compound & space group & case & theory & remark & result & experiment \\
\hline
rutile SnO$_{2}$ & P4$_{2}$/mnm & +1.5% biaxial strain in the (100) plane & GW (G0W0@PBEsol) & - & calculated lowest direct bandgap 2.300 eV & unstrained SnO2 (P42/mnm): band gap = 3.5 eV (approximate) \\
InBiSb$_{2}$S$_{6}$ & Cm & at 8 GPa & vdW-DF3-opt1 & - & calculated lowest direct bandgap 0.510 eV & - \\
Tl$_{2}$MgSe$_{4}$ & P$\bar{4}$2m & - & HSE06 & - & calculated lowest direct bandgap 1.034 eV & - \\
Zn$_{3}$MgSTe$_{3}$ & R3m & - & HSE06 & - & calculated lowest direct bandgap 2.098 eV & - \\
Zn$_{3}$HgS$_{3}$Se & R3m & - & HSE06 & - & calculated lowest direct bandgap 2.086 eV & - \\
Al$_{2}$In$_{2}$AsSb$_{3}$ & Pmm2 & - & HSE06 & - & calculated lowest direct bandgap 0.974 eV & - \\
rhombohedral TiBaO$_{3}$ & R3m & - & LDA (VWN) & - & calculated lowest direct bandgap 2.487 eV & TiBaO3 (P4mm): smallest direct gap = 3.05 eV (298 K, optical absorption) \\
CdBeO$_{2}$ & I$\bar{4}$2d & - & SOGGA & - & calculated lowest direct bandgap 1.466 eV & - \\
ZnHgCa$_{2}$S$_{4}$ & R3m & - & PBEsol & - & calculated lowest direct bandgap 1.014 eV & - \\
CaC$_{2}$-III & C2/m & - & WC & - & calculated lowest direct bandgap 2.516 eV & - \\
ZnAg$_{2}$Br$_{4}$ & I$\bar{4}$ & - & HISS+SOC & - & calculated lowest direct bandgap 3.796 eV; reciprocal of the direction-averaged inverse hole effective mass 0.835 m_0; Voigt–Reuss–Hill shear modulus 5.24 GPa; isotropic Young's modulus in the Voigt–Reuss–Hill (VRH) scheme 13.59 GPa; elastic stiffness c11 18.21 GPa; elastic stiffness c12 12.61 GPa & - \\
GeS$_{2}$ & I$\bar{4}$2d & at 2 GPa & rSCAN & - & calculated lowest direct bandgap 3.064 eV & - \\
InGa2AlAs4 & Pmm2 & -1.6% biaxial strain in the (001) plane & r2SCAN & - & calculated lowest direct bandgap 1.005 eV & - \\
Bi$_{2}$O$_{2}$BrI & P4mm & - & DD-r2SCANH & - & calculated lowest direct bandgap 3.076 eV & - \\
ZnHg$_{2}$CdTe$_{4}$ & P$\bar{4}$m2 & - & LDA & doubtful: the gap is so narrow that the bands may be crossed or inverted & calculated lowest direct bandgap 0.062 eV & - \\
VTlK$_{2}$Se$_{4}$ & I$\bar{4}$2m & +1% uniaxial strain along [001] & PBEsol & - & calculated lowest direct bandgap 1.165 eV & - \\
Sr$_{2}$OS & R$\bar{3}$m & on the lattice of Ba2OS & HSEsol & - & calculated lowest direct bandgap 3.323 eV & - \\
PdSrH$_{2}$ & R$\bar{3}$m & - & HSE06 & - & calculated lowest direct bandgap 1.434 eV & - \\
In$_{2}$Zn$_{2}$MgSe$_{6}$ & P1 & +1% biaxial strain in the (100) plane & revPBE0 & - & calculated lowest direct bandgap 2.663 eV & - \\
AgP$_{2}$ & P2$_{1}$/c & +2% biaxial strain in the (100) plane & DSH & - & calculated lowest direct bandgap 1.419 eV & - \\
ZnBeSi$_{2}$As$_{4}$ & I$\bar{4}$2m & - & r2SCAN & - & calculated lowest direct bandgap 0.973 eV & - \\
wurtzite ZnO & - & +3% shear strain between [1-100] and [11-20] & LAK & - & calculated lowest direct bandgap 1.425 eV & unstrained ZnO (P63mc): band gap = 3.2 eV (300 K) \\
double perovskite Sr2AlTaO6 & Fm-3m & at 2.5 GPa & HSE06 & - & calculated lowest direct bandgap 5.230 eV & - \\
Sn$_{2}$HfS$_{3}$Se$_{3}$ & R3 & - & HSE06+D3(BJ) & - & calculated lowest direct bandgap 1.575 eV; reciprocal of the direction-averaged inverse hole effective mass 0.932 m_0 & - \\